Computed values

Formula & Case & Theory & Remark & Bonded Si–Cl distance [angstrom] & Minimum Si–Si bond length [angstrom] & Upper end of the Si–Si bond-length range [angstrom] & Surface–adsorbate Si–C bond length [angstrom] \\
\hline
chlorine-passivated Si(100)-2×1 surface with a single Cl on every dimer atom & surface Si atom (bonded to Cl and 2 Si, and to C of the adsorbate; 1.8 Å below the adsorbate-free surface's top heavy atom) beside reacted EtCOOH (inserted into a surface Si-Si bond), coverage = 0.85/nm2 & r²SCAN+rVV10 & other products may be lower & 2.05 & 2.32 & 2.38 & 1.91 \\